With PBEsol+DMFT, we obtain for Ti2VAu (P4/mmm) a highest long-lived on-site d-electron moment in the paramagnetic (PM) phase of 0.481 Bohr magnetons, a maximum short-time (τ = 0) d-shell moment of 1.964 Bohr magnetons and a QP mass enhancement of 1.308.

With PET-OMat-S (machine-learned potential), we obtain for cubic RhNi7 (Fm-3m, No. 225) a formation energy of 0.02 eV/atom.

Calculations on trigonal BaIrGeO6 (P312, No. 149) ((0001) in-plane biaxial strain of +2%, no out-of-plane cell relaxation) with GGA-PBEsol yield a net magnetic moment μ of 0.21 μB per atom.

With PET-MAD-S 1.6 (machine-learned potential), we obtain for monoclinic Na2Li4Ac2BiSb3 (Cm, No. 8) a shear modulus (VRH average) of 28.10 GPa, an isotropic Young's modulus in the Voigt–Reuss–Hill (VRH) scheme of 66.17 GPa, an isotropic Poisson ratio (VRH) of 0.177, a speed of sound (longitudinal, polycrystalline) of 3.510 km s⁻¹, a S-wave velocity of the polycrystalline material of 2.198 km s⁻¹ and a Θ_D (elastic) of 242.6 K.

With MACE-MPA-0 (machine-learned potential), we obtain for orthorhombic LiCu2TaSeS3 (Ima2, No. 46) a shear modulus (VRH average) of 13.44 GPa, an isotropic Young's modulus in the Voigt–Reuss–Hill (VRH) scheme of 33.84 GPa, a maximum phonon frequency at Γ (simulation cell) of 409.1 1/cm, an E − E(Cm ordering) of 0.122 meV/atom, an isotropic Poisson ratio (VRH) of 0.259 and a speed of sound (longitudinal, polycrystalline) of 3.142 km s⁻¹.

With r²SCAN, we obtain for perovskite CdTiO3 (Pnma, No. 62) (ε_[001] = +0.8%, uniaxial) a median optical transition energy E_med of 5.503 eV, a strain energy of 0.506 meV/atom and a uniaxial stress σ (positive in tension) of 2.025 GPa.

With MACE-MPA-0 (machine-learned potential), we obtain for hexagonal Hf3Zr3GaBi2 (P-62m, No. 189) (under biaxial strain of +4.5% in the (11-20) plane) a strain energy of 41.51 meV/atom and an average in-plane stress (tensile positive) of 6.246 GPa.

Calculations on V3MoAl2C2 (P3m1) with GGA-PBEsol yield an electronic density of states near the Fermi level (within about 0.2 eV) of 0.567 states/eV per atom.